Simulation summary

formula & symmetry & theory & result \\
\hline
CsCoS2 & C2/m & r2SCAN+rVV10 & Co–S nearest-neighbor distance 2.19 Å; Cs–S nearest-neighbor distance 3.44 Å \\
C18H13ClN2O & P-1 & r2SCAN+rVV10 & H–N nearest-neighbor distance 1.01 Å; C–H nearest-neighbor distance 1.08 Å; C–N nearest-neighbor distance 1.16 Å; C–O nearest-neighbor distance 1.34 Å; nearest-neighbour C–C distance 1.36 Å; C–Cl nearest-neighbor distance 1.74 Å \\
Bi2NiSbO8 & Cmmm & r2SCAN+U & Sb–O nearest-neighbor distance 2.00 Å; Ni–O nearest-neighbor distance 2.01 Å; Bi–O nearest-neighbor distance 2.13 Å \\
La2Ni4SnAs3 & P-4m2 & DFT (r2SCAN) & Ni–As nearest-neighbor distance 2.38 Å; Ni–Sn nearest-neighbor distance 2.51 Å; La–Ni nearest-neighbor distance 3.13 Å \\
La8RuAu2 & C2/m & DFT (r2SCAN) & La–Ru nearest-neighbor distance 2.70 Å; La–Au nearest-neighbor distance 3.12 Å; nearest-neighbour La–La distance 3.41 Å \\
Y2GeTe & R3m & r2SCAN+rVV10 & Y–Ge nearest-neighbor distance 2.87 Å; Y–Te nearest-neighbor distance 3.17 Å \\
Fe5Sn7 & I4mm & DFT (r2SCAN) & nearest-neighbour Fe–Fe distance 2.49 Å; Fe–Sn nearest-neighbor distance 2.61 Å \\
Mg2CrRh5B2 & P4/mbm & DFT (r2SCAN) & Rh–B nearest-neighbor distance 2.13 Å; Cr–Rh nearest-neighbor distance 2.59 Å; Mg–B nearest-neighbor distance 2.64 Å \\